When the (11-20) surface of NiAgAl2 in R3m (7.1 Å film) is calculated with EAM (force field), the specific surface energy is 1.2 J m⁻². When CdI2-type iron(II) iodide is calculated with r²SCAN+rVV10 (remark: not the ground state), the net spin moment is 1.3 μ_B/atom. Measurements on LiNbO3 (R3c) find a density of 4.64 g/cm³ (298 K). We ran PBEsol on LiNbO3 (lithium niobate) in P4mm and found that its unit cell dimension a is 3.897 Å, its lattice parameter c is 4.075 Å, its ρ is 3.966 g cm⁻³, its avg. NN distance r_NN is 1.925 Å and its mean interatomic distance between niobium and its 5 nearest neighbouring atoms is 1.941 Å. When a neutral vacant Al site (Va_{Al}) in Pd3Al2 in I4/mmm (25-atom cell, Al-rich growth conditions) is calculated with PBEsol (remark: doubtful: it includes the strain energy of another functional's geometry), the defect formation energy is 2.7 eV. We ran BLYP on a (110)-oriented Co2HfSc surface in Fm-3m (8.9 Å thick) and found that its density of states N(E) averaged over approximately E_F ± 0.2 eV is 0.714 states/eV per atom, its degree of spin polarisation around E_F is -3.28 % and its maximum site-projected spin moment is 0.141 Bohr magnetons. We ran optB88-vdW on C on the N site (C_{N}) (site 4 of 4) in SbBN2 in P3m1 (1 out of 16) and found that its density of states N(E) averaged over approximately E_F ± 0.4 eV is 0.129 states/eV per atom. We ran LDA on a (11-20)-oriented Al4NiRu surface in R-3m (8.1 Å thick) and found that its density of states N(E) averaged over approximately E_F ± 0.2 eV is 0.469 states/eV per atom. We ran MACE-MPA-0 (machine-learned potential) on CuSnO2 in P4mm (remark: doubtful: it includes the strain energy of another functional's geometry) and found that its enthalpy of formation is -0.9 eV per atom. When a (010)-oriented InSc2N3 surface in Immm (4.6 Å thick) is calculated with PBE, the electron affinity χ is 2.6 eV. When AlGa2P2As in P3m1 is calculated with r2SCAN, the direction-averaged hole mass m_h (harmonic mean) is 0.218 m_0. We ran r2SCAN on a (0001)-oriented Ga2Li3 surface in R-3m (9.2 Å thick) and found that its calculated bandgap energy is 0.0 eV. We ran PW91 on ZrTiSi2 in P21/m and found that its density of states N(E) averaged over approximately E_F ± 0.2 eV is 0.293 states/eV per atom. When ordered ZnSe0.5S0.5 in P-4m2 is calculated with PBE+U, the calculated bandgap energy is 1.8 eV. We ran SevenNet-l3i5+D3(BJ) (machine-learned potential) on Zn substituting for Ga (site 2 of 2) in InGa2Al3P6 in Cm (1 in 6) and found that its ΔE_sub is 0.6 eV. We ran HSEsol on Ge2SiN4 in Pm and found that its calculated largest energy gap near the Fermi level is 4.300 eV and its calculated HOMO-LUMO energy gap ΔE_HL is 4.300 eV. We ran PBE on ordered Ta0.25Nb0.75N in P-6m2 and found that its density of states N(E) averaged over approximately E_F ± 0.4 eV is 0.107 states/eV per atom.